{"formula": "wolframite-type gallium niobate (001) surface", "case": "4.9 Å slab", "xc": "hybrid DFT (HSE06)", "conduction band minimum below the vacuum level [eV]": 3.81}
{"formula": "Nb2CSSe", "sg": "P3m1", "case": "sheet, 1 layer", "xc": "r2SCAN+D3(BJ)", "remark": "doubtful", "work function Φ [eV]": 5.15}
{"formula": "alpha′-Ag3In", "case": "Mg on the In site, sublattice concentration 1/8", "xc": "HSE03", "near-Fermi-level density of states (DOS, window half-width ≈ 0.4 eV) [states/eV per atom]": 0.270}
{"formula": "Zr3GaC", "sg": "Cmcm", "xc": "DFT-PBEsol", "calculated band gap [eV]": 0.00}
{"formula": "V2CGe", "sg": "R3m", "xc": "DFT-PBEsol", "V/N [Å^3/atom]": 11.5}
{"formula": "Ba2RhPdGa", "sg": "P4/nmm", "xc": "PBEsol+DMFT", "maximum long-time d-shell magnetic moment in the paramagnetic phase [μ_B]": 0.024, "maximum short-time (τ = 0) d-shell moment [μ_B]": 1.119, "mass enhancement factor": 1.026}
{"formula": "MoRu4Ni3", "sg": "Pmm2", "xc": "DFT-PBEsol", "near-Fermi-level density of states (DOS, window half-width ≈ 0.4 eV) [states/eV per atom]": 1.175}
{"formula": "TaWS3Se", "case": "sheet", "xc": "hybrid DFT (HSE06)", "near-Fermi-level density of states (DOS, window half-width ≈ 0.4 eV) [states/eV per atom]": 0.267}
{"formula": "SiO2 (silicon dioxide)", "sg": "P1", "case": "Sb on the Si site (site 1 of 4), sublattice concentration 1/16", "xc": "MS1", "remark": "doubtful: it includes the strain energy of another functional's geometry", "energy of substitution [eV]": 6.25}
{"formula": "In5N2As2Sb (010) surface", "sg": "Cm", "case": "6.0 Å slab", "xc": "hybrid DFT (HSE06)", "calculated band gap [eV]": 1.26}
{"formula": "Sc6Zn5Sn (010) surface", "sg": "Cmmm", "case": "7.1 Å slab", "xc": "DFT (r2SCAN)", "work function Φ [eV]": 3.88}
{"formula": "AsNO", "sg": "Cc", "xc": "DFT-PBEsol", "calculated band gap [eV]": 2.35}
{"formula": "MoO2Cl2 (molybdenum dioxydichloride)", "sg": "Pmc21", "case": "sheet, 2 layers thick", "xc": "rVV10", "ionisation energy [eV]": 8.10}
{"formula": "ordered In0.5Ga0.5S", "sg": "P63mc", "case": "neutral Ga-site vacancy, 32-atom supercell, referenced to the pure elements", "xc": "r2SCAN+D3(BJ)", "formation energy E_f [eV]": 2.89}
{"formula": "VSe2H", "case": "neutral Se vacancy in a sheet, 48-atom cell, from the pure elements", "xc": "hybrid DFT (HSE06)", "remark": "doubtful: it includes the strain energy of another functional's geometry", "formation energy E_f [eV]": 1.82}
{"formula": "CoPt3Se8", "sg": "R-3m", "xc": "r2SCAN+rVV10", "near-Fermi-level density of states (DOS, window half-width ≈ 0.4 eV) [states/eV per atom]": 0.354}